At the optB88-vdW//rev-vdW-DF2 level, MoO$_{2}$Cl(ads) on Mo(321) (remark: the same calculation in rev-vdW-DF2 missed its lab check on binding energies) shows an adsorption free energy in the harmonic approximation at 200 °C and 10 Pa of -5.11 eV, an adsorption free energy in the harmonic approximation at 300 °C and 10 Pa of -4.80 eV and an adsorption free energy in the harmonic approximation at 400 °C and 10 Pa of -4.51 eV.